Computed values

Within CCSD(T)//ωB97X-D3(BJ), the gas-phase ion-pair formation e⁻ + ZrF → Zr⁺ + F⁻ + e⁻ (remark: not checked against measurements; a ground state's spin is unsure; an atom's spin-orbit lowering may be too small) is found to have a 0 K thermochemical limit for the reaction of 9.72 eV. Within CCSD(T)//ωB97X-D3(BJ), the gas-phase dissociative ionization e⁻ + dmap → (CH3)2NCH2C(O)CH3⁺ + H + 2 e⁻ (parent molecule: 1-dimethylamino-2-propoxyl radical) (remark: not checked against measurements) is found to have a 0 K thermochemical limit for the reaction of 8.28 eV. Within r2SCAN-D4//ωB97X-D3(BJ), the gas-phase ion-pair formation e⁻ + HfPh(OMe)3 → HfPh(OMe)2⁺ (rearranged) + OCH3⁻ + e⁻ (remark: not checked against measurements) is found to have a 0 K thermochemical limit for the reaction of 9.34 eV. the gas-phase dissociative ionization e⁻ + Si(OH)2(OEt)2 → Si(OH)(OEt)2 + OH⁺ + 2 e⁻ was studied in PBE0-D3(BJ)//ωB97X-D3(BJ) (remark: not checked against measurements), where its 0 K thermochemical limit for the reaction equals 18.59 eV. Within CCSD(T)//ωB97X-D3(BJ), the gas-phase dissociative electron attachment e⁻ + SiCl2(OiPr) → SiCl(OiPr) + Cl⁻ (remark: not checked against measurements) is found to have a 0 K thermochemical limit for the reaction of -0.88 eV. the I⁻ + CF3⁺ ion-pair channel of gas-phase CF3I under electron impact was studied in PBE0-D3(BJ)//ωB97X-D3(BJ) (remark: not checked against measurements), where its 0 K thermochemical limit for the reaction equals 8.33 eV. Within r2SCAN-D4//ωB97X-D3(BJ), the gas-phase electron-impact dissociative ionization e + GeF(NH2)3 → Ge(NH2)3⁺ + F + 2e (remark: not checked against measurements) is found to have a 0 K thermochemical limit for the reaction of 11.66 eV. Within PBE0-D3(BJ)//ωB97X-D3(BJ), fragmentation of vapor-phase SiF3(O2CH) on electron capture into a structurally rearranged SiF2(O2CH)⁻ ion and a neutral fluorine atom (remark: not checked against measurements) is found to have a 0 K thermochemical limit for the reaction of 4.13 eV. the gas-phase dissociative ionization e⁻ + Zr(NMe2)(OH) → Zr(OH) + NMe2⁺ + 2 e⁻ was studied in CCSD(T)//ωB97X-D3(BJ) (remark: not checked against measurements; a ground state's spin is unsure; the ion is taken intact, though it has a lower isomer), where its 0 K thermochemical limit for the reaction equals 12.68 eV. dissociative electron attachment to gas-phase SiH2(NiPr2) forming NiPr2⁻ and SiH2 was studied in CCSD(T)//ωB97X-D3(BJ) (remark: not checked against measurements), where its 0 K thermochemical limit for the reaction equals 2.09 eV. the gas-phase dissociative electron attachment e⁻ + GeMe3(NEt2) → GeMe2(NEt2)⁻ + CH3 was studied in B2GP-PLYP-D3(BJ)//ωB97X-D3(BJ) (remark: not checked against measurements), where its 0 K thermochemical limit for the reaction equals 1.96 eV. the F⁻ + SbO2⁺ ion-pair channel of gas-phase SbO2F under electron impact was studied in PBE0-D3(BJ)//ωB97X-D3(BJ) (remark: not checked against measurements; a ground state's spin is unsure), where its 0 K thermochemical limit for the reaction equals 10.27 eV.